Calculated properties

Ti_Cu at the θ-CuAl$_{2}$(001)/TiN(001) CSL interface with Al termination of the θ-CuAl$_{2}$, 1 solute per 0.72 nm², 1:4 surface unit cell match, twist angle 0°, TiN strain 0.3% and 0.3% by r²SCAN (remark: not checked against measurements; an idealized interface, with no sites tried inside the TiN; may depend strongly on the coverage) → free-surface segregation energy from a substitutional site in bulk CuAl2 (negative if bound) (solute on the CuAl2 fracture surface) -0.37 eV